Computed values

Formula	Space group	System	Functional	Result
Ti3Nb2C3N2	R-3m	-	PBEsol	logarithmically averaged phonon energy ħω_log 35.7 meV; clean-limit London penetration depth 40 nm; ξ_0 (clean limit) 81 nm; spread of SC gap Δ(k) over the FS 36 %; product λ⟨ω²⟩ of EPC constant and mean square phonon frequency 1268 meV²
Sc2ZrC4	P4/mmm, no. 123	spin-orbit: if heavy	r²SCAN	logarithmically averaged phonon energy ħω_log 39.0 meV; intrinsic London penetration depth from r²SCAN, with any correction for spin-orbit coupling 52 nm; coherence length ξ of the defect-free superconductor from r2SCAN, with any correction for spin-orbit interaction 628 nm; electron–phonon coupling constant times mean square phonon energy (r2SCAN, including any spin–orbit correction) 1132 meV²
Li2Zr3N4	R-3m, no. 166	-	PBEsol	logarithmically averaged phonon energy ħω_log 29.2 meV; clean-limit London penetration depth 62 nm; ξ_0 (clean limit) 34 nm; spread of SC gap Δ(k) over the FS 45 %; product λ⟨ω²⟩ of EPC constant and mean square phonon frequency 1196 meV²
NbMo4N3	C2/m, no. 12	-	PBEsol	logarithmically averaged phonon energy ħω_log 19.1 meV; clean-limit London penetration depth 78 nm; ξ_0 (clean limit) 9 nm; spread of SC gap Δ(k) over the FS 37 %; product λ⟨ω²⟩ of EPC constant and mean square phonon frequency 1061 meV²